DFT results

[r2SCAN+U] BaCoTaO5 (barium cobalt tantalum oxide) (C2/c): field gradient Vzz (Ba) = 18.0 ×10²¹ V/m², field gradient's asymmetry (Ba) = 0.07, quadrupole coupling size (Ba) = 103 MHz, highest NQR line (Ba) = 51.4 MHz, field gradient Vzz (Co) = -14.5 ×10²¹ V/m², field gradient's asymmetry (Co) = 0.66
[DFT-r2SCAN] F4 H2 K1 Tl1 (I422): field gradient Vzz (K) = -0.44 ×10²¹ V/m², field gradient's asymmetry (K) = 0.00, quadrupole coupling size (K) = 0.640 MHz, highest NQR line (K) = 0.320 MHz, field gradient Vzz (Tl) = -1.95 ×10²¹ V/m², field gradient's asymmetry (Tl) = 0.00
[r2SCAN+rVV10] C11H13NO3S (P-1): field gradient Vzz (N) = -7.12 ×10²¹ V/m², field gradient's asymmetry (N) = 0.50, quadrupole coupling size (N) = 3.52 MHz, highest NQR line (N) = 3.08 MHz, field gradient Vzz (S) = 19.3 ×10²¹ V/m², field gradient's asymmetry (S) = 0.88
[DFT-r2SCAN] Pt-In-Ga compound Pt3InGa2 (P21/m): field gradient Vzz (In) = 7.79 ×10²¹ V/m², field gradient's asymmetry (In) = 0.50, quadrupole coupling size (In) = 145 MHz, highest NQR line (In) = 23.7 MHz
[DFT-r2SCAN] Ba2YbCu3O7 (barium ytterbium copper oxide) (Pmmm): field gradient Vzz (Ba) = 10.9 ×10²¹ V/m², field gradient's asymmetry (Ba) = 0.89, quadrupole coupling size (Ba) = 62.4 MHz, highest NQR line (Ba) = 35.1 MHz
[DFT-r2SCAN] Ti3Si2 (titanium silicide) (P4/mbm): field gradient Vzz (Si) = -1.68 ×10²¹ V/m², field gradient's asymmetry (Si) = 0.46
[DFT-r2SCAN] MnIr4 (I4/m): field gradient Vzz (Mn) = 0.53 ×10²¹ V/m², field gradient's asymmetry (Mn) = 0.00, quadrupole coupling size (Mn) = 4.24 MHz, highest NQR line (Mn) = 1.27 MHz
[r2SCAN+rVV10] LaIrI (lanthanum iridium iodide) (P-3m1): field gradient Vzz (La) = -6.80 ×10²¹ V/m², field gradient's asymmetry (La) = 0.00, quadrupole coupling size (La) = 33.9 MHz, highest NQR line (La) = 7.26 MHz, field gradient Vzz (I) = 2.99 ×10²¹ V/m², field gradient's asymmetry (I) = 0.00